At the harmonic transition-state theory on optB88-vdW//rev-vdW-DF2 level, the reaction CHCHCHCC* → CHCHCC* + CH* on Al-terminated Ni2Al3(10-11) (remark: the same calculation in rev-vdW-DF2 missed its lab check on barriers) shows a log10 of the forward rate constant in s⁻¹ at 200 °C of -2.6, a log10 of the forward rate constant in s⁻¹ at 300 °C of 0.2, a log10 of the forward rate constant in s⁻¹ at 400 °C of 2.1 and a log10 of the reverse rate constant in s⁻¹ at 300 °C, per site at unit coverages of -5.9. According to HSE06 ΔSCF, a C atom (bonded to 3 Si at 1.77 to 1.79 Å; 2.1 Å from the defect's centre; 2.0 Å into the 4H-SiC from the interface) at a Si vacancy (charge -2; spin moment 2 μB; 3.8 Å into the 4H-SiC from the interface) in a stack of 4H-SiC(11-20)/SiO2 interface structure (remark: atoms' shifts narrowly missed their lab check; one small model of the interface; the mean of any spin-split line) has a C 1s CLS vs. the mean BE inside defect-free 4H-SiC of -2.59 eV. According to GGA-PBEsol, the band of the Mo-O stretch of O bonded to C and three Mo (mixed with the skeletal bend at Mo bonded to 10 Mo and O; the lower in wavenumber of 2 such; one mode per cell) at the reacting site before the step OMe* → H2C=O* + H* (earlier: OMe is adsorbed alone) on bare Mo(110) (1.1 nm² cell) (remark: not checked against measurements) has an infrared intensity per cell for polarization perpendicular to the surface of 0.1 km/mol. At the RPBE level, P diffusion along the coincidence interface of Cu(111) with N-terminated TiN(111) (matched at 4:3 surface cells, rotated by 30°, TiN strained by -2.4% and -2.4%) (remark: the same calculation in r2SCAN missed its lab check; an idealized interface) shows an activation energy for migration of the P–vacancy pair on Cu sites along [-101] of 0.92 eV, an activation energy for migration of the P–vacancy pair on Cu sites along [1-21] of 0.92 eV, a diffusion barrier of the P interstitial or interstitialcy along [-101] of 0.38 eV and a diffusion barrier of the P interstitial or interstitialcy along [1-21] of 0.38 eV.